Simulation summary

With CHGNet 0.3.0 (machine-learned potential), we obtain for Pt5Cu7 [Cm] a V/N of 14 Å^3/atom.